First-principles data

r2SCAN meta-GGA run on Hf6TaIn5 intermetallic (Cmmm, No. 65) finished: electrons per atom (filled shells, Hf 5d) = 3.1, band centre from the Fermi level (filled shells, Hf 5d) = -1.73 eV, electrons per atom (filled shells, Ta 5d) = 4.0, band centre from the Fermi level (filled shells, Ta 5d) = -1.45 eV, electrons per atom (filled shells, In 5s) = 1.0, band centre from the Fermi level (filled shells, In 5s) = -6.31 eV
r2SCAN meta-GGA run on LaMnRhSi2 (lanthanum manganese rhodium silicide) (I-4m2, No. 119) finished: shear modulus = 75.2 GPa, Young's modulus = 186 GPa, Poisson ratio = 0.24, density = 6.59 g/cm³, hydrostatic bulk modulus = 118 GPa, universal anisotropy index = 0.20
r2SCAN+rVV10 run on Y3Te2S (C2/m, No. 12) finished: mean Bader basin volume (Y) = 16.7 Å³, mean Bader basin volume (Te) = 39.2 Å³, mean Bader basin volume (S) = 28.4 Å³
r2SCAN shifted to the HSE06 gap run on Rb2LiRuF6 (rubidium lithium ruthenium fluoride) (Fm-3m, No. 225) finished: direct absorption at 589 nm = 0.00 per μm, efficiency of an ideal solar cell 0.5 μm thick by direct absorption = 0.3 %